DFT results

Within r2SCAN+rVV10, Hg₂Ge₂As₃P (No. 5) (absolute temperature 300 K) (remark: metallic, and in good metals electrons carry most of the heat; the lattice part leaves out scattering by electrons, so may be too high) is found to have an a-axis lattice thermal conductivity of 1.2 W m⁻¹ K⁻¹, a lattice thermal conductivity along the b axis of 1.3 W m⁻¹ K⁻¹ and a κph ∥ c of 1.4 W m⁻¹ K⁻¹.
rock-salt niobium carbide (No. 225) was studied in r2SCAN, where its maximum phonon wavenumber equals 649 cm^-1, its DOS-weighted average phonon frequency ωav equals 376 cm^-1, its first-moment Debye temperature equals 720 K, its largest phonon band gap equals 276 cm^-1, its zero-point energy equals 69.8 meV atom⁻¹ and its specific heat at constant volume at 298 K equals 0.354 kJ/(kg K). As measured, it has a Debye temperature of 742 K (from elastic constants, per gram-atom basis, average or preferred value).
Within HSE06 + SOC, electrons in Ag3In(AsO4)2 (C2/m) is found to have a Seebeck coefficient at 600 K and a carrier concentration of 1e+18 cm⁻³ of -435 uV/K, a Seebeck coefficient at 600 K and a carrier concentration of 1e+19 cm⁻³ of -242 uV/K and a Seebeck coefficient at 600 K and a carrier concentration of 1e+20 cm⁻³ of -86 uV/K.
Gd₂TiO₅ (No. 14) was studied in r2SCAN and HSE06, where its static dielectric constant equals 13.5.
Within r2SCAN, Al₂Sn(BO₃)₂F₂ (No. 141) is found to have an energy above the convex hull of 0.0 meV atom⁻¹, an E_coh per atom of 6.09 eV/atom, a theoretical density of 3.01 g cm⁻³ and a spin-orbit-corrected formation energy per atom of -2.887 eV/atom.
AgP₁₅ (No. 2) was studied in HSE06 + SOC, where its thermopower S (undoped, T = 900 K) equals 71 uV/K.
Within HSE06 + SOC, holes in Ca2SnTe3 (Immm) is found to have a Seebeck coefficient at 300 K and a carrier concentration of 1e+18 cm⁻³ of 589 uV/K, a Seebeck coefficient at 300 K and a carrier concentration of 1e+19 cm⁻³ of 393 uV/K, a Seebeck coefficient at 300 K and a carrier concentration of 1e+20 cm⁻³ of 212 uV/K and a Seebeck coefficient at 300 K and a carrier concentration of 1e+21 cm⁻³ of 39 uV/K.
Within r2SCAN + SOC, hole-type charge carriers in barium ditelluride (No. 140) (remark: The undoped crystal's own electrons and holes change the coefficient by 10 μV/K or more up to 10¹⁸ per cm³ at 600 K and up to 10¹⁹ at 900 K, and the second set's often at heavier doping and lower temperature too. Those values hang on the gap, and on giving electrons and holes the same relaxation time. r2SCAN usually makes a gap too narrow. HSE06 gives these bands a gap of 1.06 eV) is found to have a Seebeck coefficient at 600 K and a carrier concentration of 1e+18 cm⁻³ of 500 uV/K, a Seebeck coefficient at 600 K and a carrier concentration of 1e+19 cm⁻³ of 317 uV/K, a Seebeck coefficient at 600 K and a carrier concentration of 1e+20 cm⁻³ of 143 uV/K and a Seebeck coefficient at 600 K and a carrier concentration of 1e+21 cm⁻³ of 48 uV/K.
BaAgAs (No. 187) was studied in r2SCAN+rVV10 and r2SCAN, where its C11 equals 118 GPa, its C12 equals 39.0 GPa, its C13 equals 26.9 GPa, its C33 equals 75.0 GPa and its C44 equals 28.4 GPa.
C₉H₁₇NO₆ (No. 4) was studied in r2SCAN+rVV10 and r2SCAN, where its position of the strongest Raman peak equals 3018 cm^-1, its area percentage of the strongest Raman peak equals 9, its scattering efficiency per unit path length and solid angle of the strongest Raman peak equals 48 ×10⁻⁹ per cm per sr, its Raman scattering efficiency integrated over the whole spectrum equals 530 ×10⁻⁹ per cm per sr and its mean ε∞ equals 2.50.
SrHfVO₅ (No. 15) was studied in HSE06, where its ε_inf equals 3.83, its refractive index n equals 1.96, its birefringence equals 0.086, its optical reflectivity at photon energies below Eg equals 0.105 and its electronic polarisability equals 13.1 Å³ per formula unit.
Lu2Ti2O7 (C2/m) (at 600 K) was studied in r2SCAN, where its median phonon MFP for thermal transport equals 18 nm, its median group velocity vg of the heat carriers equals 2.7 km/s and its median relaxation time τ of the heat carriers equals 6.2 ps.
BiTeO₄ (No. 5) was studied in r2SCAN, where its refractive index nb (E ∥ b) equals 2.238, its refractive index nc (E ∥ c) equals 2.265 and its index of refraction (polarization at polar angle 66° from z, azimuth 0° from x) equals 2.405.
Hole-type charge carriers in Mg₃Se₂S (No. 9) was studied in HSE06 + SOC, where its Seebeck coefficient at 900 K and a carrier concentration of 1e+18 cm⁻³ equals 771 uV/K, its Seebeck coefficient at 900 K and a carrier concentration of 1e+19 cm⁻³ equals 572 uV/K, its Seebeck coefficient at 900 K and a carrier concentration of 1e+20 cm⁻³ equals 375 uV/K and its Seebeck coefficient at 900 K and a carrier concentration of 1e+21 cm⁻³ equals 183 uV/K.
La4SiO8 (Pnma) (at 600 K) was studied in r2SCAN, where its lattice thermal conductivity (kL) equals 1.4 W m⁻¹ K⁻¹, its isotopically pure κph equals 1.4 W m⁻¹ K⁻¹, its κ_lat (grain size 100 nm) equals 1.3 W m⁻¹ K⁻¹, its phonon thermal diffusivity equals 0.57 mm²/s, its isochoric heat capacity per unit volume equals 2.50 MJ/(m³ K) and its heat-capacity-weighted mean anharmonic linewidth relative to frequency (%) equals 5.0.
Electrons in antiperovskite Rb3AuO (Pm-3m) was studied in r2SCAN + SOC (remark: The undoped crystal's own electrons and holes change the coefficient by 10 μV/K or more up to 10¹⁸ per cm³ at 300 K, up to 10²⁰ at 600 K and up to 10²⁰ at 900 K, and the second set's often at heavier doping and lower temperature too. Those values hang on the gap, and on giving electrons and holes the same relaxation time. r2SCAN usually makes a gap too narrow. HSE06 gives these bands a gap of 0.94 eV), where its Seebeck coefficient at 900 K and a carrier concentration of 1e+18 cm⁻³ equals -75 uV/K, its Seebeck coefficient at 900 K and a carrier concentration of 1e+19 cm⁻³ equals -81 uV/K, its Seebeck coefficient at 900 K and a carrier concentration of 1e+20 cm⁻³ equals -123 uV/K and its Seebeck coefficient at 900 K and a carrier concentration of 1e+21 cm⁻³ equals -88 uV/K.
GeAsTe3 (P-31m) was studied in HSE06 + SOC, where its intrinsic Seebeck coefficient at 300 K with DOS scattering equals -841 uV/K, its intrinsic Seebeck coefficient at 600 K with DOS scattering equals -404 uV/K and its intrinsic Seebeck coefficient at 900 K with DOS scattering equals -266 uV/K.
MgZnZrO4 (Imma) (at 300 K) was studied in r2SCAN, where its lattice thermal conductivity (kL) equals 10 W m⁻¹ K⁻¹, its isotopically pure κph equals 10 W m⁻¹ K⁻¹, its κ_lat (grain size 100 nm) equals 5.8 W m⁻¹ K⁻¹, its phonon thermal diffusivity equals 3.8 mm²/s, its isochoric heat capacity per unit volume equals 2.73 MJ/(m³ K) and its heat-capacity-weighted mean anharmonic linewidth relative to frequency (%) equals 2.3.
calcium hexaborate (No. 14) (absolute temperature 600 K) was studied in r2SCAN, where its size of cubic forces relative to harmonic forces in per cent for classical thermal motion equals 17, its % of heat-carrying phonon scattering from 4ph processes equals 22 and its wave-like tunneling share of κL in percent equals 59.
Within HSE06 + SOC, hole-type charge carriers in Au₃SnP₇ (No. 11) is found to have a Seebeck coefficient at 600 K and a carrier concentration of 1e+18 cm⁻³ of 313 uV/K, a Seebeck coefficient at 600 K and a carrier concentration of 1e+19 cm⁻³ of 368 uV/K, a Seebeck coefficient at 600 K and a carrier concentration of 1e+20 cm⁻³ of 187 uV/K and a Seebeck coefficient at 600 K and a carrier concentration of 1e+21 cm⁻³ of 46 uV/K.
Within r2SCAN, magnesium orthosilicate (No. 70) is found to have a root mean square displacement (RMSD) of O along the crystallographic a axis at 298 K of 0.089 Å, a b-axis RMS displacement of O at 298 K of 0.076 Å and a 298 K rms displacement ⟨u_c²⟩^(1/2) of oxygen atoms of 0.084 Å.
CaZnOSe (No. 186) was studied in r2SCAN, where its maximum phonon wavenumber equals 606 cm^-1, its DOS-weighted average phonon frequency ωav equals 220 cm^-1, its first-moment Debye temperature equals 422 K, its largest phonon band gap equals 92 cm^-1, its zero-point energy equals 40.9 meV atom⁻¹ and its specific heat at constant volume at 298 K equals 0.444 kJ/(kg K).
Electrons as charge carriers in orthorhombic gallium(III) selenide (No. 44) was studied in HSE06 + SOC, where its Seebeck coefficient at 600 K and a carrier concentration of 1e+18 cm⁻³ equals -363 uV/K, its Seebeck coefficient at 600 K and a carrier concentration of 1e+19 cm⁻³ equals -181 uV/K and its Seebeck coefficient at 600 K and a carrier concentration of 1e+20 cm⁻³ equals -102 uV/K.
cubic lanthanum trihydride was studied in r2SCAN, where its theoretical energy gap equals 0.15 eV. As measured, LaH3 (Fm-3m) has an optical gap of 1.87 eV.